First-principles data

NdMn2Si2 (I4/mmm) by r2SCAN -> density ρ 5.78 g/cm³, signed distance to the hull of all other phases (positive above) -84 meV atom⁻¹, total density of states (TDOS) at E$_F$ 0.63 per eV per atom
hexagonal SrIn$_2$P$_2$ (P6$_3$/mmc) by r2SCAN+rVV10 -> density ρ 4.83 g/cm³, signed distance to the hull of all other phases (positive above) -72 meV atom⁻¹, cohesive energy E$_c$ 3.65 eV/atom
AcPt2Al (Pnma) by r2SCAN -> density ρ 12.20 g/cm³, signed distance to the hull of all other phases (positive above) -34 meV atom⁻¹, cohesive energy E$_c$ 5.84 eV/atom, total density of states (TDOS) at E$_F$ 0.52 per eV per atom
orthorhombic Sr$_2$Au$_3$As (Fmmm) by r2SCAN -> density ρ 9.25 g/cm³, signed distance to the hull of all other phases (positive above) 36 meV atom⁻¹, cohesive energy E$_c$ 3.67 eV/atom, total density of states (TDOS) at E$_F$ 0.31 per eV per atom